Calculations on a (0 0 1)-oriented Mg15S12Se2Te surface in Imm2 with r2SCAN yield an E_surf of 0.39 J m⁻².

Calculations on a (0 0 1)-oriented Al2BRu2Y surface in P4/mmm with r2SCAN yield an E_surf of 1.57 J m⁻².

Calculations on a (11-20)-oriented Al3BiTe6 surface in P-31c with r2SCAN (remark: may be polar) yield an E_surf of 0.26 J m⁻².

With r2SCAN, we obtain for a (21-31)-oriented BRu surface in P-6m2 an E_surf of 3.05 J m⁻².

With r2SCAN+rVV10, we obtain for a (1 0 1)-oriented AlBe2SbTe2 surface in Cc an E_surf of 0.66 J m⁻².

Calculations on the (10-3) surface of CaBeI4 in P21/c with r2SCAN+rVV10 yield an E_surf of 0.22 J m⁻².

Calculations on a (1 0 -2)-oriented NiPd3Si4 surface in P2_1/m (spin-restricted) with r2SCAN yield an E_surf of 1.48 J m⁻².

Calculations on a (10-11)-oriented MAX-phase GaNTi2 surface with r2SCAN yield an E_surf of 2.01 J m⁻².

With r2SCAN+rVV10, we obtain for a (1 1 0)-oriented GeNa2Se3 surface in Cmc2_1 an E_surf of 0.38 J m⁻².

With r2SCAN, we obtain for a (0 0 1)-oriented N5TaTi4 surface in I4/m an E_surf of 1.46 J m⁻².

With r2SCAN, we obtain for the (101) surface of Sr2CdWO6 in P21/c (remark: perhaps lowered by a distortion) an E_surf of 1.13 J m⁻².

With r2SCAN+rVV10, we obtain for the (102) surface of C3F4 in Pbcn an E_surf of 0.14 J m⁻².

Calculations on the (21-31) surface of Zr2WOs3 in R-3m with r2SCAN yield an E_surf of 2.84 J m⁻².

With r2SCAN+rVV10, we obtain for the (111) surface of LiPt2Al in Fm-3m an E_surf of 1.79 J m⁻².

With r2SCAN, we obtain for a (1 1 0)-oriented As4Cu6Mg2Na4S12Se surface in I-42m an E_surf of 0.34 J m⁻².

With r2SCAN, we obtain for a (1 1 -1)-oriented MgNa2O12Si4Sn surface in P2/c an E_surf of 1.15 J m⁻².

With r2SCAN, we obtain for the (001) surface of Ba5Sn4O13 in P4/mmm an E_surf of 0.54 J m⁻².

Calculations on a (0 1 1)-oriented AlAs9Cd5GdSb3Sn5 surface in P1 with r2SCAN yield an E_surf of 0.53 J m⁻².

With r2SCAN+rVV10, we obtain for a (2 1 1)-oriented As8In2Mg3Sn3 surface in P-42m an E_surf of 0.76 J m⁻².

Calculations on the (001) surface of CsHf2S4 in P21/m with r2SCAN yield an E_surf of 0.26 J m⁻².

Calculations on a (1 -1 0)-oriented Bi6O17Ti4 surface in P1 with r2SCAN yield an E_surf of 0.98 J m⁻².

Experiment gives Al2O3 (phase not stated) a mean surface energy of 0.905 J/m² (face). Calculations on a (2 0 1)-oriented Rh2O3(II)-type Al2O3 surface with r2SCAN yield an E_surf of 1.70 J m⁻².

Calculations on the (11-24) surface of LiBaSb in P63/mmc with r2SCAN+rVV10 yield an E_surf of 0.70 J m⁻².

With r2SCAN, we obtain for a (0 1 2)-oriented In2Ir2Sn surface in Pcca an E_surf of 1.21 J m⁻².

With r2SCAN, we obtain for a (3 1 -2)-oriented Pd5Sb3 surface in C2/c an E_surf of 0.64 J m⁻².

With r2SCAN, we obtain for a (1 0 0)-oriented ordered Ge0.875Si0.125 surface in P-43m an E_surf of 1.16 J m⁻².

With r2SCAN, we obtain for the (130) surface of Sc4Hf3ZrFe16 in Cmm2 an E_surf of 2.48 J m⁻².

With r2SCAN, we obtain for a (3 3 1)-oriented pyrochlore Lu2Mn2O7 surface (remark: may be polar) an E_surf of 1.65 J m⁻².

Calculations on a (0001)-oriented Hf7N surface in P6_3/mmc with r2SCAN yield an E_surf of 1.94 J m⁻².

With r2SCAN+rVV10, we obtain for a (2 1 0)-oriented Ba5Bi2O2 surface in P4/mmm an E_surf of 0.61 J m⁻².

With r2SCAN, we obtain for a (0 0 1)-oriented Cd5Mg18SnTe24 surface in P2 an E_surf of 0.31 J m⁻².

With r2SCAN, we obtain for the (111) surface of ThZrO4 in P21 (remark: may be polar) an E_surf of 1.23 J m⁻².